Calculated properties

Compound	Space group	Functional	Remark	Result
Au2 Co1 Sc3	P4/mmm, #123	SevenNet-0 (machine-learned potential)	-	C44 23.60 GPa; VRH Poisson's ratio 0.419; aggregate compressional wave velocity VP 3.808 km s⁻¹; speed of sound (shear waves, polycrystal) 1.424 km s⁻¹; Debye temperature ΘD from the average sound velocity 183.0 K
Cl1 F1 Pt1 Te1	P-1, #2	rev-vdW-DF2	doubtful	harmonic mean of the directional hole effective masses 1.387 m_0
Rb1 Se4 Tl1 Y2	P-6m2, #187	vdW-DF-C09	-	harmonic mean of the directional hole effective masses 0.641 m_0
Ba1 Sr2 Te3	P-3m1, #164	r2SCAN-L	-	formation energy per atom -1.98 eV/atom
Ga2 La1 Sc1	P4/mmm, #123	r2SCAN+SOC	-	volume per atom 22.4 Å3/atom
O6 Si1 Sn2 Ti1	R3, #146	vdW-DF-cx	doubtful: it includes the strain energy of another functional's geometry	formation energy per atom -2.34 eV/atom
Ca4 Cu1 O6 Zn1	C2/m, #12	r2SCAN	-	volume per atom 12.6 Å3/atom
Ag1 Rh2 V1	Ama2, #40	HSE06	-	volume per atom 14.5 Å3/atom
ordered GaP0.25As0.5Sb0.25	P-4m2, #115	PBEsol	-	volume per atom 23.4 Å3/atom
Ta5 W2	R-3m, #166	r2SCAN	-	phonon contribution to the basal-plane electrical resistivity at 300 K 12.92 μΩ cm; ρc (phonon-limited, 300 K) 16.53 μΩ cm; dimensionless electron–phonon coupling λel-ph 0.563; electron mean free path λ (300 K) 5.854 nm
RuPt2RhAl2	P-4m2	PBEsol	-	formation energy per atom -0.10 eV/atom
Au1 Pd2 V1	P4/mmm, #123	SevenNet-l3i5 (machine-learned potential)	without LO-TO splitting	highest phonon wavenumber at q = 0 (without LO–TO splitting) 260 cm^-1